DFT results

Task: estimate the r2SCAN+rVV10 result for monoclinic Na₂Si₇As₆ in C2/m.
Answer: calculated density 3.36 g cm⁻³, energy relative to competing phases 20 meV/atom and cohesive energy of the solid 3.85 eV/atom

Task: estimate the r2SCAN+U result for triclinic Ta₄Al₄NdCa₇O₂₄ in P1.
Answer: formation energy -3.4 eV/atom

Q: What does HSE give for InAl3P4 in I-42m?
A: The calculated electronic band gap is 2.4 eV.

Q: What does r2SCAN+rVV10 give for a (10-14) slab of rhombohedral NbScC₂ in R-3m?
A: The surface energy γ is 1.8 J/m².

Task: estimate the r²SCAN result for orthorhombic RhBiO₃ in Cmcm.
Answer: shear modulus of elasticity 65 GPa and elastic modulus 171 GPa

Q: What does r²SCAN give for a (0001) slab of rhombohedral Pd₆Y₂B in R-3m?
A: The surface energy γ is 1.4 J/m².

Q: What does r²SCAN give for hexagonal MoWC₂ in P-6m2 (rich: C)?
A: The E_surf for the lowest-energy termination of the most easily formed face in the C-rich limit is 3.79 J/m² and the electron work function for the energetically most favorable surface orientation and termination in the carbon-rich limit is 4.48 eV.

Task: estimate the HSE result for orthorhombic TaSnGaO₆ in Pbcn.
Answer: volume per atom 11 Å³ per atom